{"compound": "amorphous InGaZnO4 with a low mass density of 4.75 g cm⁻³", "system": "In atom (bonded to 5 O; 2.72 Å from the defect) at interstitial H (charge -1; as a hydroxyl; nearest metals Zn at 2.5 Å, In at 2.7 Å, In at 2.7 Å, Ga at 2.9 Å and Ga at 3.6 Å)", "method": "DFT (r2SCAN)", "remark": "such values missed their lab check, which had only other elements; a learned potential made the glass; it may ionize in a larger cell; metals trap two of the electrons, and in HSE06 such forms are almost never as stable as charge +1", "¹¹⁵In C_Q [MHz]": -313, "EFG asymmetry parameter η": 0.39}
{"compound": "amorphous indium zinc oxide with an atomic In:Zn ratio of 1:1", "system": "In atom (bonded to 5 O; to 6 O without the defect; 2.35 Å from the defect) at an O vacancy (charge +2; the missing O was bonded to 4 In; nearest metals In at 2.3 Å, In at 2.3 Å, In at 2.3 Å, In at 2.5 Å and In at 3.3 Å)", "method": "HSE06 on r²SCAN geometries", "remark": "such values missed their lab check, which had only other elements; a learned potential made the glass; the structure isn't a minimum in HSE06; includes a lasting rearrangement of the glass", "¹¹⁵In C_Q [MHz]": 293}
{"compound": "amorphous 10:1:1 indium-gallium-zinc oxide", "system": "In atom (bonded to 6 O at 2.12 to 2.42 Å), defect-free, melt-quenched sample 4", "method": "LAK on r²SCAN geometries", "remark": "such values missed their lab check, which had only other elements; a learned potential made the glass", "¹¹⁵In C_Q [MHz]": 171}
{"compound": "amorphous 3:1:1 indium-gallium-zinc oxide", "system": "In atom (bonded to 6 O at 2.09 to 2.41 Å), defect-free, melt-quenched sample 2", "method": "LAK on r²SCAN geometries", "remark": "such values missed their lab check, which had only other elements; a learned potential made the glass; the sign means little, as η is near 1", "¹¹⁵In C_Q [MHz]": 179}
{"compound": "amorphous 2:1:1 indium-gallium-zinc oxide", "system": "In atom (bonded to 6 O; 3.48 Å from the defect) at an O vacancy (charge +2; the missing O was bonded to 3 In and 1 Zn; nearest metals Zn at 2.1 Å, In at 2.2 Å, In at 2.8 Å, In at 2.9 Å and Ga at 3.1 Å)", "method": "DFT (r2SCAN)", "remark": "such values missed their lab check, which had only other elements; a learned potential made the glass; includes a lasting rearrangement of the glass", "¹¹⁵In C_Q [MHz]": -148, "EFG asymmetry parameter η": 0.63}
{"compound": "amorphous 3:1:2 indium-gallium-zinc oxide", "system": "In atom (bonded to 5 O at 2.06 to 2.19 Å), defect-free, melt-quenched sample 1", "method": "HSE06 on r²SCAN geometries", "remark": "such values missed their lab check, which had only other elements; a learned potential made the glass", "¹¹⁵In C_Q [MHz]": 139}
{"compound": "amorphous indium zinc oxide with an atomic In:Zn ratio of 5:1", "system": "In atom (bonded to 4 O and 1 H; to 6 O without the defect; 1.90 Å from the defect) at interstitial H (charge -1; as H on metal; nearest metals Zn at 1.6 Å, In at 1.9 Å, In at 2.9 Å, Zn at 3.1 Å and In at 3.5 Å)", "method": "HSE06 on r²SCAN geometries", "remark": "such values missed their lab check, which had only other elements; a learned potential made the glass; usually not the lowest form at this charge", "¹¹⁵In C_Q [MHz]": 372}
{"compound": "amorphous-phase In2O3", "system": "In atom (bonded to 6 O at 2.16 to 2.30 Å), defect-free, melt-quenched sample 1", "method": "HSE06 on r²SCAN geometries", "remark": "such values missed their lab check, which had only other elements; a learned potential made the glass", "¹¹⁵In C_Q [MHz]": -133}
{"compound": "amorphous 4:2:3 indium-gallium-zinc oxide", "system": "In atom (with a share of the trapped electrons; neighbours O at 2.04, 2.13, 2.21 and 2.25 Å; nearest metal In at 2.81 Å; 2.24 Å from the defect) at an O vacancy (charge 0; the missing O was bonded to 4 In; nearest metals In at 2.2 Å, In at 2.2 Å, In at 2.4 Å, In at 2.4 Å and In at 3.1 Å)", "method": "LAK on r²SCAN geometries", "remark": "such values missed their lab check, which had only other elements; a learned potential made the glass", "¹¹⁵In C_Q [MHz]": -161, "EFG asymmetry parameter η": 0.64}
{"compound": "amorphous indium zinc oxide with an atomic In:Zn ratio of 2:1", "system": "In atom (bonded to 6 O; 3.86 Å from the defect) at interstitial H (charge -1; as H on metal; nearest metals Zn at 1.6 Å, In at 2.1 Å, In at 3.1 Å, In at 3.6 Å and Zn at 3.6 Å)", "method": "LAK on r²SCAN geometries", "remark": "such values missed their lab check, which had only other elements; a learned potential made the glass; usually not the lowest form at this charge", "¹¹⁵In C_Q [MHz]": -267}
{"compound": "amorphous 5:1:3 indium-gallium-zinc oxide", "system": "In atom (bonded to 6 O; 2.69 Å from the defect) (the lower in coupling of 2 such) at interstitial H (charge +1; as a hydroxyl; nearest metals Zn at 2.2 Å, Ga at 2.5 Å, In at 2.7 Å, In at 2.7 Å and In at 2.7 Å)", "method": "HSE06 on r²SCAN geometries", "remark": "such values missed their lab check, which had only other elements; a learned potential made the glass; the structure isn't a minimum in HSE06; the sign means little, as η is near 1", "¹¹⁵In C_Q [MHz]": 101}
{"compound": "amorphous In-Ga-Zn oxide (In:Ga:Zn = 4:1:1)", "system": "In atom (bonded to 5 O; 3.48 Å from the defect) at an O vacancy holding one H (charge +1; as H on metal; the missing O was bonded to 3 In and 1 Ga; nearest metals In at 2.2 Å, In at 2.3 Å, Zn at 2.8 Å, In at 2.8 Å and Ga at 3.3 Å)", "method": "LAK on r²SCAN geometries", "remark": "such values missed their lab check, which had only other elements; a learned potential made the glass", "¹¹⁵In C_Q [MHz]": 210}
{"compound": "amorphous indium gallium oxide with an atomic In:Ga ratio of 1:1", "system": "In atom (bonded to 5 O at 2.04 to 2.32 Å), defect-free, melt-quenched sample 2", "method": "LAK on r²SCAN geometries", "remark": "such values missed their lab check, which had only other elements; a learned potential made the glass; the sign means little, as η is near 1", "¹¹⁵In C_Q [MHz]": -258}
{"compound": "amorphous 5:1:6 indium-gallium-zinc oxide", "system": "In atom (bonded to 5 O; 3.02 Å from the defect) at interstitial H (charge -1; as a hydroxyl; nearest metals Zn at 2.4 Å, Ga at 2.5 Å, Zn at 2.6 Å, In at 2.8 Å and In at 3.0 Å)", "method": "HSE06 on r²SCAN geometries", "remark": "such values missed their lab check, which had only other elements; a learned potential made the glass; it may ionize in a larger cell; metals trap two of the electrons, and in HSE06 such forms are almost never as stable as charge +1", "¹¹⁵In C_Q [MHz]": 241}
{"compound": "amorphous 2:1:2 indium-gallium-zinc oxide", "system": "In atom (bonded to 5 O; 2.50 Å from the defect) at interstitial H (charge +1; as a hydroxyl; nearest metals In at 2.5 Å, Ga at 2.7 Å, In at 2.7 Å, In at 2.9 Å and Ga at 2.9 Å)", "method": "HSE06 on r²SCAN geometries", "remark": "such values missed their lab check, which had only other elements; a learned potential made the glass", "¹¹⁵In C_Q [MHz]": -320}
{"compound": "amorphous indium gallium oxide with an atomic In:Ga ratio of 3:1", "system": "In atom (bonded to 6 O at 2.08 to 2.34 Å) (the lower in coupling of 2 such), defect-free, melt-quenched sample 4", "method": "r²SCAN with semicore states", "remark": "such values missed their lab check, which had only other elements; a learned potential made the glass", "¹¹⁵In C_Q [MHz]": -171}